Q: What does vdW-DF2 give for I substituting for Te (next to 2 Hf and 1 Zr) in Hf3ZrS5Te3 (Pm) (1 in 6) (remark: doubtful: it includes the strain energy of another functional's geometry)?
A: The substitution energy is -0.68 eV.

Task: estimate the r2SCAN meta-GGA result for a neutral missing Mg atom (next to 2 Ag, 9 Mg and 3 Rh) in Mg3RhAg (Cmcm) (supercell of 30 atoms).
Answer: density of states within about 0.4 eV of the Fermi level 0.391 states/eV per atom

Task: estimate the r2SCAN meta-GGA result for Ba3ZrFe2O9 (P-3m1).
Answer: largest spin moment on one atom 3.404 μB

Task: estimate the sX-LDA result for Ga4Al2PSb5 (P3m1).
Answer: calculated gap between filled and empty levels 0.086 eV

Q: What does r2SCAN meta-GGA give for the (100) surface of SrGaN (P4/nmm) (film 7.5 angstroms in thickness)?
A: The work function is 2.27 eV.

Task: estimate the HSE06 hybrid DFT result for In2MnZr2S6 (C2/m) (remark: not the ground state).
Answer: shortest distance between two atoms 2.561 Å

Q: What does DFT-LDA give for the (110) surface of Cr8Ru (I4/mmm) (film 18.1 angstroms in thickness)?
A: The work function is 4.97 eV.

Task: estimate the r2SCAN+rVV10 result for F substituting for O (next to 1 Rh) in Ba3CaRh2O9 (P-3m1) (site fraction 1/18).
Answer: density of states within about 0.4 eV of the Fermi level 0.329 states/eV per atom, spin polarisation near the Fermi level -85.62 %, net spin moment of the cell 7 μB and largest spin moment on one atom 0.949 μB